formula & space group & functional & remark & theoretical energy band gap [eV] & measured \\
\hline
intermetallic CaLa2Ni9 & R-3m & r2SCAN & - & 0.00 & - \\
Mn3Pt12Si (manganese platinum silicide) & P4/mmm & r2SCAN & - & 0.00 & - \\
SrPd3Te (strontium palladium telluride) & I4mm & HSE06 & - & 0.00 & - \\
intermetallic YCo12 & I4/mmm & r2SCAN & - & 0.00 & - \\
SmDyBr3 (samarium dysprosium bromide) & C2/m & HSE06 & 4f levels left out & 1.13 & - \\
CoCr2Se4 (cobalt chromium selenide) & C2/m & HSE06 & - & 1.31 & - \\
HgAl2Po4 & I-4 & r²SCAN+rVV10 & - & 0.63 & - \\
orthorhombic perovskite NdTiO3 & - & HSE06 & 4f levels left out & 1.91 & - \\
CsKYb2P2 (cesium potassium ytterbium phosphide) & P4mm & HSE06 & - & 1.44 & - \\
intermetallic HfTiMoPt & F-43m & r2SCAN & - & 0.00 & - \\
Bi2GeO5 & Cmc21 & GW (G0W0 from r²SCAN) & - & 4.15 & Bi2GeO5 (orthorhombic, Cmc21): optical gap = 3.35 eV (powder, nanostructure, from absorption edge near 370 nm, nanosheet microflowers, UV-vis diffuse reflectance) \\
C16H13ClO2 & P21 & HSE06 & - & 2.88 & - \\
Mg3Co3(AsO4)4 & P21/c & r²SCAN+U & - & 3.11 & - \\
CsPrMo2O8 (cesium praseodymium molybdenum oxide) & Pccm & HSE06 & 4f levels left out & 5.09 & - \\
SnGeO3 & R-3 & HSE06 & - & 2.80 & - \\
Ca2ICl3 & C2/m & HSE06 & - & 5.30 & - \\
YAlSe3 (yttrium aluminum selenide) & Cm & HSE06 & - & 2.13 & - \\
K3PaGe2Te6 & C2/m & HSE06 & - & 1.83 & - \\
Ag2TiO3 & C2/c & GW (G0W0 from r²SCAN) & - & 2.64 & - \\
LaAg(SO4)2 & P-1 & HSE06 & - & 5.96 & - \\
KPaN2 (potassium protactinium nitride) & R-3m & r2SCAN & - & 2.13 & - \\
CdH4 (cadmium hydride) & P1 & HSE06 & - & 0.00 & - \\
LaTiO2N & P1 & HSE06 & - & 1.51 & - \\
Rb3NbPoSe3 & R3m & r²SCAN+rVV10 & - & 1.96 & - \\